Crystal  Space group  System  Theory  Result
C20H24N2O6  P-1, triclinic  -  r2SCAN+rVV10  n(C 2p) per atom summed over filled states 2.7; occupied C 2p band center relative to the valence band maximum -4.77 eV; n(H 1s) per atom summed over filled states 0.7; occupied H 1s band center relative to the valence band maximum -5.30 eV; n(O 2p) per atom summed over filled states 4.7; occupied O 2p band center relative to the valence band maximum -3.34 eV
NiRh2Cu  P4mm  -  r²SCAN  DOS(EF) 1.05 per eV per atom
VCuSn4  P4/mcc, tetragonal  -  r²SCAN  Vzz(V) -4.12 ×10²¹ V/m²; asymmetry parameter of the electric field gradient at V 0.00; V quadrupolar coupling magnitude 5.19 MHz; highest-frequency V NQR line 1.11 MHz; Vzz(Cu) -1.41 ×10²¹ V/m²; asymmetry parameter of the electric field gradient at Cu 0.00
HfNiIr2  P4/mmm, tetragonal  Ir-193 Mossbauer data  r²SCAN  chemical isomer shift of Ir relative to iridium metal 0.82 mm/s